Calculated properties

Task: estimate the HSE06 result for the Ag_Ti defect in GdFeO3-type lanthanum titanium trioxide (1 out of 8).
Answer: D(E) averaged from about 0.4 eV below to about 0.4 eV above EF 0.221 states/eV per atom

Task: estimate the r2SCAN result for the neutral V_Ac defect in a sheet of Ac2Br2Si (35 atoms/cell).
Answer: vertical distance between the top and bottom atoms 7.284 Å, average outward relaxation of the first-neighbor shell around the defect 0.259 Å and maximum displacement of a host atom from its unrelaxed position 0.432 Å

Q: What does r2SCAN give for the W_Cd defect in wurtz-stannite Ag2CdS4Si (1 out of 4)?
A: The total spin magnetic moment of the cell is 2 μ_B and the highest spin moment of any atom is 0.981 μ_B.

Task: estimate the r2SCAN result for a (010) film of AgF2 (about 11 Å thick).
Answer: work function 7.44 eV

Task: estimate the PET-OMAD-S (machine-learned potential) result for AuGa3Sc2 (space group P3m1).
Answer: formation energy from the elements -0.72 eV atom⁻¹

Q: What does PBEsol+SOC give for Co2Fe2NiPt(10-10) (space group P-3m1) (3.5 Å slab)?
A: The work function is 4.28 eV.

Task: estimate the HSE06 result for AuK5P2(11-20) (space group R-3m) (8.3 Å slab).
Answer: E_vac − E_VBM 2.58 eV

Task: estimate the PBEsol result for the Ca_Ba defect in scheelite-type barium tungstate (space group I41/a) (1 out of 8).
Answer: calculated largest spacing between adjacent energy levels near the Fermi level 4.576 eV and calculated E_LUMO − E_HOMO 4.576 eV

Q: What does r2SCAN give for ordered TaW0.8Mo0.2(110) (space group P4/mmm) (9.1 Å slab)?
A: The specific surface energy is 3.03 J m-2.

Q: What does SCAN+rVV10 give for the Ba_K defect in ordered Cs0.5K0.5O (space group C2/c) (1 out of 8) (remark: doubtful)?
A: The total spin magnetic moment of the cell is 0.079 μ_B and the highest spin moment of any atom is 0.001 μ_B.

Task: estimate the r2SCAN result for CaGePd (space group P21/c).
Answer: separation of the closest pair of atoms 2.449 Å

Q: What does LDA give for the As_Al defect (11-fold site) in delta-Al3Ni2 (space group P-3m1) (1 out of 18)?
A: The D(E) averaged from about 0.4 eV below to about 0.4 eV above EF is 0.274 states/eV per atom.

Q: What does PBEsol give for La5IrGa2 (space group Pbam)?
A: The D(E) averaged from about 0.4 eV below to about 0.4 eV above EF is 1.079 states/eV per atom.

Task: estimate the PBEsol result for Co3Fe5 (space group I4/mmm).
Answer: magnetization M 2.28 μ_B/atom

Q: What does HSE06 give for Ni2TaZn (space group P4/mmm)?
A: The calculated energy gap is 0.00 eV.

Task: estimate the v2-sregTM result for the (100) surface of ScTiP (space group P4/nmm) (13.0 Å film).
Answer: work function 3.83 eV

Task: estimate the HSE06 result for Bi3O2Sr7 (space group I4/mmm) (remark: doubtful).
Answer: D(E) averaged from about 0.4 eV below to about 0.4 eV above EF 0.375 states/eV per atom

Q: What does WC give for TaNb2Si4Ge2 (space group P1)?
A: The formation energy from the elements is -0.51 eV atom⁻¹.

Q: What does r2SCAN give for AuPd8Sn6(11-20) (space group R-3) (7.8 Å slab) (remark: doubtful: it includes the strain energy of another functional's geometry)?
A: The specific surface energy is 1.13 J m-2.

Q: What does r2SCAN give for the neutral V_N defect (site 2 of 3) in C3CsN3NiS3 (space group P21/c) (44 atoms/cell) (remark: doubtful: the cell isn't fully relaxed)?
A: The total spin magnetic moment of the cell is 7 μ_B and the highest spin moment of any atom is 1.602 μ_B.

Q: What does r2SCAN give for the Sn_Bi defect in BiMnNa (space group P4/nmm) (1 out of 8) (remark: doubtful)?
A: The substitution energy is 0.84 eV.

Q: What does PBE0 give for Mg3MnN3 (space group P-3)?
A: The calculated largest spacing between adjacent energy levels near the Fermi level is 2.529 eV, the calculated E_LUMO − E_HOMO is 2.529 eV and the highest spin moment of any atom is 1.800 μ_B.

Q: What does HSE06 give for the neutral V_Mg defect (site 1 of 2) in ordered Mg0.4Cd0.6S (space group R3m) (30 atoms/cell)?
A: The calculated largest spacing between adjacent energy levels near the Fermi level is 2.249 eV, the calculated E_LUMO − E_HOMO is 0.060 eV, the total spin magnetic moment of the cell is 2 μ_B and the highest spin moment of any atom is 0.419 μ_B.

Task: estimate the r2SCAN+D3(BJ)-ATM result for Y3CuZn2 (space group P4/mmm).
Answer: D(E) averaged from about 0.2 eV below to about 0.2 eV above EF 0.757 states/eV per atom